Simulation summary

According to HSE06 on r²SCAN geometries, an O atom (neighbours Ga at 2.00 Å (which has 4 O), Ga at 2.01 Å (5 O), In at 2.18 Å (4 O), In at 2.24 Å (4 O); 3.16 Å from the defect) at an O vacancy (charge +1; the missing O was bonded to 2 In and 2 Zn; nearest metals In at 2.2 Å, Zn at 2.4 Å, In at 2.5 Å, Zn at 2.6 Å and Ga at 3.7 Å) in underdense amorphous InGaZnO4 of density 5.24 g/cm³ (remark: a learned potential made the glass; this form is never the stable one in HSE06) has a Ns↑ − Ns↓ in the atom's PAW sphere of 0.016 electrons and an α minus β p-electron population in the atom's PAW sphere of 0.110 electrons.